DFT results

Within r2SCAN, NiZr₂N₃ (P2₁/m) is found to have a formation energy from the elements of -1.33 eV/atom. Ni₁₁CuSn₂Te₂Se₂ (P4mm) was studied in r2SCAN, where its average volume per atom equals 14.8 A^3/atom.